Simulation summary

[PBE0-D3(BJ)//ωB97X-D3(BJ)] gas-phase dissociative electron attachment e⁻ + iPrCp → C5H4 (SMILES [C]1C=CC=C1) + iPr⁻, parent molecule: isopropylcyclopentadienyl radical (remark: not checked against measurements): thermochemical threshold energy at 0 K = 4.62 eV
[GGA-PBEsol] MnP-type NiSi (Pnma), Ni-site Mn (remark: not checked against measurements): relaxation volume = 1.2 Å³, local moment on the solute = 0.7 μB, change in the total moment from the defect = 0.7 μB, slope of the formation energy with tensile biaxial strain in the (001) plane = 45 meV/%, slope of the formation energy with tensile strain under uniaxial stress along [100] = -18 meV/%
[r²SCAN+rVV10] a free-standing (110) film of 5 cation layers cut from cubic (Fm-3m) HfO2, bare, held to its symmetry (remark: not checked against measurements): energy of the crystal that it was cut from relative to the bulk monoclinic (P21/c) phase = 203.1 meV per cation
[r²SCAN+rVV10] unsupported (101) nanosheet comprising 6 cationic layers of t-HfO₂ (P42/nmc), indexed using lattice constants 3.6 × 3.6 × 5.2 Å, uncoated, 1 V_O and 2 Hf-site Sm per lateral cell of 45 Å², dopants confined to the outermost cation plane (remark: this method missed its lab check; the doped film is only metastable; the doped film is only metastable with the dopants in the middle): segregation energy from the film's middle (negative if favorable) = -0.924 eV per Sm